First-principles data

Calculations on a pair of neutral Mg and Rb atoms in vacuum (lowest-energy state found, μ > 0 for Rb(δ+) polarity) with scalar-relativistic r2SCAN yield a μ(R = 1.1 Å) of 5.35 D, a μ(R = 1.2 Å) of 5.68 D, a μ(R = 1.3 Å) of 5.90 D, a μ(R = 1.4 Å) of 6.06 D, a μ(R = 1.5 Å) of 6.19 D and a μ(R = 1.6 Å) of 6.34 D. Calculations on gaseous NbO(OMe)3 (name: trimethoxooxoniobium) with ωB97M-V without VV10//ωB97X-D3(BJ) yield a molecular dipole moment of 0.56 D. Calculations on gaseous GaF3(PH3) with PBE0-D3(BJ) yield a μ of 6.40 D, an E_HOMO of -9.82 eV, a calculated HOMO–LUMO gap of 8.60 eV, a zero point energy of 87.0 kJ/mol, a standard-state entropy at 298 K of 372 J/(mol K) and a harmonic vibrational frequency of the most intense IR band of 699 1/cm. With ωB97M-V without VV10//ωB97X-D3(BJ), we obtain for gaseous ZnH(NHtBu) (name: (tert-butylamido)hydridozinc) a molecular dipole moment of 0.65 D. Calculations on a pair of neutral N and O atoms in vacuum (lowest-energy state found, μ > 0 for O(δ+) polarity) with scalar-relativistic r2SCAN yield a μ(R = 0.6 Å) of -1.88 D, a μ(R = 0.7 Å) of -1.93 D, a μ(R = 0.8 Å) of 2.31 D, a μ(R = 0.9 Å) of 1.02 D and a μ(R = 1 Å) of 0.60 D. Calculations on a pair of neutral Al and Pt atoms in vacuum (lowest-energy state found, μ > 0 for Pt(δ+) polarity) with scalar-relativistic r2SCAN yield a μ(R = 2 Å) of -1.08 D. Calculations on a pair of neutral Ni and Pt atoms in vacuum (lowest-energy state found, μ > 0 for Pt(δ+) polarity) with scalar-relativistic r2SCAN yield a μ(R = 0.35 Å) of 0.78 D, a μ(R = 0.4 Å) of 2.12 D, a μ(R = 0.45 Å) of 2.89 D, a μ(R = 0.5 Å) of 3.14 D, a μ(R = 0.6 Å) of 1.70 D and a μ(R = 0.7 Å) of 1.85 D. With ωB97X-D3(BJ), we obtain for gaseous Ga(CH3O)(CH3)2 a molecular dipole moment of 1.68 D. With PBE0-D3(BJ), we obtain for gaseous Ge(NiPr2)4 a μ of 0.31 D, an E_HOMO of -5.63 eV, a calculated HOMO–LUMO gap of 5.37 eV, a zero point energy of 2062.5 kJ/mol, a standard-state entropy at 298 K of 915 J/(mol K) and a harmonic vibrational frequency of the most intense IR band of 1260 1/cm. With scalar-relativistic r2SCAN, we obtain for a pair of neutral Fe and Kr atoms in vacuum (lowest-energy state found, μ > 0 for Kr(δ+) polarity) a μ(R = 1.2 Å) of -0.80 D, a μ(R = 1.3 Å) of -1.07 D, a μ(R = 1.4 Å) of -0.92 D, a μ(R = 1.5 Å) of -0.66 D, a μ(R = 1.6 Å) of -0.33 D and a μ(R = 1.8 Å) of 3.81 D. With ωB97X-D3(BJ), we obtain for gaseous Hf(OSi(OSiH3)2(cyclo[CHCHCHCHCH]))CpCl2 a molecular dipole moment of 3.45 D. With ωB97M-V without VV10//ωB97X-D3(BJ), we obtain for gaseous AlMe2(StBu) (name: (tert-butanethiolato)dimethylaluminium) a molecular dipole moment of 1.67 D. With ωB97M-V without VV10//ωB97X-D3(BJ), we obtain for gaseous F3NO (name: trifluoramine oxide) a molecular dipole moment of 0.15 D. With scalar-relativistic r2SCAN, we obtain for a pair of neutral O and Au atoms in vacuum (lowest-energy state found, μ > 0 for Au(δ+) polarity) a μ(R = 0.5 Å) of -2.97 D, a μ(R = 0.6 Å) of -2.03 D, a μ(R = 0.7 Å) of -2.09 D, a μ(R = 0.8 Å) of -2.38 D, a μ(R = 0.9 Å) of -2.38 D and a μ(R = 1 Å) of -1.92 D. With ωB97X-D3(BJ), we obtain for gaseous Hf(OSi(OSiH3)3)Cl3 a molecular dipole moment of 1.79 D. With PBE0-D3(BJ), we obtain for gaseous SiF4(CO) a μ of 0.48 D, an E_HOMO of -10.97 eV, a calculated HOMO–LUMO gap of 10.06 eV, a zero point energy of 48.3 kJ/mol, a standard-state entropy at 298 K of 385 J/(mol K) and a harmonic vibrational frequency of the most intense IR band of 1027 1/cm. With ωB97M-V without VV10//ωB97X-D3(BJ), we obtain for gaseous GeMe3(NHMe) (name: trimethyl(methylamino)germane) a molecular dipole moment of 0.80 D. Calculations on an isolated pair of neutral Sr and W atoms (lowest electronic state found, positive if the W end is positive) with scalar-relativistic r2SCAN yield a μ(R = 0.35 Å) of -2.59 D, a μ(R = 0.4 Å) of -0.43 D, a μ(R = 0.45 Å) of 1.31 D, a μ(R = 0.5 Å) of -1.76 D, a μ(R = 0.6 Å) of -1.98 D and a μ(R = 0.7 Å) of -1.63 D. With scalar-relativistic r2SCAN, we obtain for a pair of neutral Be and C atoms in vacuum (lowest-energy state found, μ > 0 for C(δ+) polarity) a μ(R = 1.2 Å) of -4.11 D, a μ(R = 1.3 Å) of 0.90 D and a μ(R = 1.4 Å) of 0.65 D. With PBE0-D3(BJ), we obtain for gaseous SiBr4 a permanent dipole moment of 0.00 D, an E_HOMO of -8.65 eV, a calculated HOMO-LUMO gap of 6.90 eV, a zero-point vibration energy of 13.7 kJ/mol and a S_m° (T = 298 K) of 375 J/(mol K). With scalar-relativistic r2SCAN, we obtain for a pair of neutral Sr and In atoms in vacuum (lowest-energy state found, μ > 0 for In(δ+) polarity) a μ(R = 1.3 Å) of -8.04 D, a μ(R = 1.4 Å) of -8.20 D, a μ(R = 1.5 Å) of -8.25 D, a μ(R = 1.6 Å) of -2.47 D, a μ(R = 1.8 Å) of -2.40 D and a μ(R = 2 Å) of -2.38 D. Calculations on an isolated pair of neutral B and Ar atoms (lowest electronic state found, positive if the Ar end is positive) with scalar-relativistic r2SCAN yield a μ(R = 1.3 Å) of 5.31 D, a μ(R = 1.4 Å) of 5.26 D, a μ(R = 1.5 Å) of 5.05 D, a μ(R = 1.6 Å) of 4.71 D, a μ(R = 1.8 Å) of 3.81 D and a μ(R = 2 Å) of 2.88 D. Calculations on gaseous CdI2 (from the crystal with space group P-3m1, 1 formula unit per primitive cell) with rev-vdW-DF2 yield a molecular dipole moment of 0.00 D and a lowest ω_harm of 49 1/cm. With ωB97M-V without VV10//ωB97X-D3(BJ), we obtain for gaseous MnCp2 (name: bis(cyclopentadienyl)manganese) (remark: a ground state's spin is unsure) a molecular dipole moment of 0.00 D.